{"formula": "zinc-blende GaP", "sg": "F-43m", "case": "Mg on Ga's site next to interstitial H, charge 0", "xc": "r2SCAN meta-GGA", "remark": "such values missed their lab check, which had only other elements; one k-point can split like atoms by about 0.3 eV", "Ga 2p ΔBE (initial state, defective minus perfect crystal, 3-atom average at 4.1 Å from the defect center) [eV]": -0.08, "P 2p ΔBE (initial state, defective minus perfect crystal, 2-atom average at 4.2 Å from the defect center) [eV]": 0.06, "Ga 2p ΔBE (initial state, defective minus perfect crystal, 2-atom average at 4.3 Å from the defect center) [eV]": -0.07, "P 2p initial-state CLS (binding-energy scale, perfect-crystal reference) of one atom at a distance of 5.7 Å from the defect centre [eV]": 0.09}